DFT results

1. GaN, substitutional copper on the gallium site, charge -1, spin 1/2, about Cs symmetry, nucleus: Ga with 4 N at 1.90 to 1.96 Å, 3.17 Å from the atom with the most spin, mean of 2 alike: HSE06 hybrid DFT (remark: the isotropic part lacks core polarization) ⁶⁹Ga principal hyperfine coupling constant (smallest in magnitude) -4.90 MHz, ⁶⁹Ga A-tensor eigenvalue of intermediate magnitude -6.23 MHz, largest-magnitude principal value of the ⁶⁹Ga hyperfine tensor -6.78 MHz